GGA-PBEsol run on (101)-oriented alpha-cristobalite SiO2 with 4.9 surface NH2 sites per nm², band of the twist of CH2 bonded to C and N (3 modes per cell) at the reacting site after the step N-H* + Hf(NEtMe)4 → N-Hf(NEtMe)3* + HNEtMe, 1.6 nm² cell (remark: not checked against measurements; one of several forms of this termination; the product may have lower forms; rough, from few k-points) finished: integrated IR absorption intensity per cell, summed over both in-plane polarisations = 10 km/mol
r²SCAN run on low-density amorphous InGaZnO4 (5.24 g/cm³), O atom (bonded to 2 In and 1 Ga; to 2 In, 1 Ga and 1 Zn without the defect; 3.34 Å from the defect) at interstitial H (charge -1; as H on metal; nearest metals Ga at 1.5 Å, Ga at 2.8 Å, Zn at 3.0 Å, Ga at 3.1 Å and Zn at 3.7 Å) (remark: not checked against measurements; a learned potential made the glass; usually not the lowest form at this charge; without the cell's charged background, about 0.2 eV higher per unit of positive charge; with the core hole its sign may differ) finished: initial-state O 1s core-level shift (CLS) from the mean O binding energy in the defect-free film = -0.17 eV, initial-state O 1s core-level binding energy shift relative to the same atom in the defect-free structure = -0.15 eV